Computed values

Compound & Case & Method & Remark & Result \\
\hline
a-Ta2O5 with 4.7 surface OH sites per nm² & etch step *Ta + *OH + HF(g) + NH3(g) → *Ta-F + H2O(g) + NH3(g) (HF turning OH into H2O, with NH3 as the proton's relay), at a site with one Ta that starts bonded to O at 1.88, O at 1.89, O at 1.90, O at 1.91 and O at 2.05 Å, 1.27 nm² cell & HSE06-D3(BJ)//r2SCAN+rVV10 & not checked against measurements; one patch of a glass that a learned potential made; the surface is metastable, as it has a lower form & E(slab with both reactants co-adsorbed) − E(slab) − ΣE(isolated molecules) -1.58 eV; ΔE_rxn with reactants and products at infinite separation -0.37 eV; ΔE_rxn (separated reactants → separated products, best site found) -0.53 eV; ΔE_rxn from isolated reactants to adsorbed products (before desorption) -1.83 eV \\
α-quartz SiO2(0001) with a geminal silanol density of 9.7 × 10^14 OH/cm² & etch step (*O)2Si(OH)2 + HF(g) + MeOH(g) → (*O)2SiF(OH) + CH3OH(g) + H2O(g) (HF replacing OH, with MeOH as the proton's relay), 1.44 nm² cell & HSE06-D3(BJ)//r2SCAN+rVV10 & not checked against measurements & initial-state coadsorption energy E_coads for both molecules (negative values indicate binding) -1.10 eV; ΔE (separated reactants → separated products) 0.02 eV; overall reaction energy at the most favorable site found, separated reactants to separated products -0.07 eV; energy of reaction from the isolated reactants to the adsorbed products, without desorption -0.99 eV; energy required to desorb both product molecules into the gas phase 1.01 eV \\
zb-ZnS(110) with 1 ML H2S (one per top Zn), a third of the H2S dissociated to SH + H & etch step *Zn + *SH + HF(g) + HF(g) → *Zn-F + HF(g) + H2S(g) (HF turning SH into H2S, with a second HF as the proton's relay), 1.22 nm² cell & HSE06-D3(BJ)//r2SCAN+rVV10 & not checked against measurements; the reference surface relaxed to a lower form & initial-state coadsorption energy E_coads for both molecules (negative values indicate binding) -0.92 eV; overall reaction energy at the most favorable site found, separated reactants to separated products 0.33 eV \\
2×1-reconstructed Si0.5Ge0.5(100) surface, one H per dimer atom & etch step (*Ge)SiF3 + HF(g) + H2O(g) → *GeH + H2O(g) + SiF4(g) (HF breaking the last Si-Ge back bond, with H2O as the proton's relay; once the site has reacted with 2 HF), at a site where one Si atom starts bonded to F at 1.58, F at 1.59, F at 1.59, Ge at 2.37 Å, 1.22 nm² cell & rev-vdW-DF2//r2SCAN+rVV10 & not checked against measurements; one random arrangement of the alloy & initial-state coadsorption energy E_coads for both molecules (negative values indicate binding) -0.76 eV; ΔE (separated reactants → separated products) -1.20 eV; energy of reaction from the isolated reactants to the adsorbed products, without desorption -1.65 eV; energy required to desorb both product molecules into the gas phase 0.44 eV \\
Ge(100)-(2×1):H with one H per dimer atom & etch step (*Ge)2(*GeH)Ge(OH) + H2O(g) + H2O(g) → (*Ge)2Ge(OH)2 + *GeH2 + H2O(g) (H2O breaking the Ge-Ge dimer bond, with a second H2O as the proton's relay), 1.28 nm² cell & HSE06-D3(BJ)//r2SCAN+rVV10 with a ωB97M-V cluster correction & not checked against measurements & E(slab with both reactants co-adsorbed) − E(slab) − ΣE(isolated molecules) -0.87 eV; ΔE_rxn with reactants and products at infinite separation -0.27 eV; ΔE_rxn from isolated reactants to adsorbed products (before desorption) -0.60 eV; desorption energy of the gas-phase product 0.34 eV \\
β-Si3N4(0001) surface with 6.0 NH2/nm² and 6.0 NH/nm² & reaction N-Zr(C5H5)(NMe2)2* + NH3 + NH3 → N-Zr(C5H5)(NH2)(NMe2)* + HNMe2 + NH3 (co-reactant's ligand exchange; following N-H* + ZrCp(NMe2)3 → N-Zr(C5H5)(NMe2)2* + HNMe2; the grafted Zr is bonded to one NH of the surface), 1.50 nm² cell & HSE06-D3(BJ)//r2SCAN+rVV10 & not checked against measurements & binding energy of both co-adsorbed molecules before reaction, negative if bound -0.58 eV; reaction energy with reactants and products at infinite separation 0.22 eV; overall reaction energy at the most favourable site found (isolated reactants → isolated products) -0.07 eV; E(adsorbed products before desorption) − E(separated reactants) -0.29 eV; energy of desorption of both gaseous products 0.51 eV \\